DFT results

potassium iodoplatinate (K2PtI6) (P4/mnc, No. 128) by r2SCAN+rVV10 -> ΔEf -0.88 eV/atom
MoNiRu (P21/m, No. 11) by r²SCAN -> unscreened Drude ħω_p 4.13 eV, lowest unscreened intraband plasma energy over electric-field directions 3.67 eV, energy of the lowest plasmon mode 11.94 eV, solar-weighted absorptance of an optically thick sample 33 %, visible transmittance T_vis at a film thickness of 10 nm 10 %, energy width ΔE of the hyperbolic window 0.00 eV